Calculated properties

[r2SCAN+U] Li4NiAs2O8 (P21/c): shear elastic modulus = 28 GPa, elastic modulus = 72 GPa
[r2SCAN+rVV10] InTeS2 (R-3m): ΔEf = -0.4 eV atom⁻¹
[DFT (r2SCAN)] ZnCu2SiTe2S2 (P1): ΔEf = -0.4 eV atom⁻¹
[DD-r2SCANH with spin-orbit coupling] Zn3Mg2Te5 (C2): calculated band gap = 2.8 eV